Calculations on tetragonal Zn₃BeSe₄(102) [I4̄2m] (Se-terminated, with Zn₃BeSe₂ beneath, from the bulk band edges) with r2SCAN yield an electron affinity of 3.5 eV.